formula	space group	method	result
C3HI2NS	P2_1/c, #14	r2SCAN+rVV10	field gradient Vzz (H) 2.87 ×10²¹ V/m²; field gradient's asymmetry (H) 0.09; quadrupole coupling size (H) 0.198 MHz; highest NQR line (H) 0.153 MHz; field gradient Vzz (N) -7.46 ×10²¹ V/m²; field gradient's asymmetry (N) 0.05
NiMoSrP2	I-4m2, #119	DFT (r2SCAN)	field gradient Vzz (Sr) -3.97 ×10²¹ V/m²; field gradient's asymmetry (Sr) 0.00; quadrupole coupling size (Sr) 29.3 MHz; highest NQR line (Sr) 4.88 MHz; field gradient Vzz (Mo) 3.63 ×10²¹ V/m²; field gradient's asymmetry (Mo) 0.00
Ga2In8Mg	Cmmm, #65	DFT (r2SCAN)	field gradient Vzz (Mg) -0.23 ×10²¹ V/m²; field gradient's asymmetry (Mg) 0.86; quadrupole coupling size (Mg) 1.10 MHz; highest NQR line (Mg) 0.298 MHz; field gradient Vzz (Ga) -1.22 ×10²¹ V/m²; field gradient's asymmetry (Ga) 0.23
InRuCo2C	P4/mmm, #123	DFT (r2SCAN)	field gradient Vzz (Co) -3.00 ×10²¹ V/m²; field gradient's asymmetry (Co) 0.34; quadrupole coupling size (Co) 30.5 MHz; highest NQR line (Co) 6.46 MHz; field gradient Vzz (Ru) -6.96 ×10²¹ V/m²; field gradient's asymmetry (Ru) 0.00
Sn2Nb3ZrC2	P3m1, #156	DFT (r2SCAN)	field gradient Vzz (Zr) 3.85 ×10²¹ V/m²; field gradient's asymmetry (Zr) 0.00; quadrupole coupling size (Zr) 16.4 MHz; highest NQR line (Zr) 4.92 MHz
MnMo3Ta4	P4/mmm, #123	DFT (r2SCAN)	field gradient Vzz (Mn) -3.23 ×10²¹ V/m²; field gradient's asymmetry (Mn) 0.00; quadrupole coupling size (Mn) 25.8 MHz; highest NQR line (Mn) 7.73 MHz
PbTe3	I4/mmm, #139	r2SCAN+rVV10	field gradient Vzz (Pb) -20.2 ×10²¹ V/m²; field gradient's asymmetry (Pb) 0.00
Cs2SiS3	C2/m, #12	r2SCAN+rVV10	field gradient Vzz (Si) -3.63 ×10²¹ V/m²; field gradient's asymmetry (Si) 0.80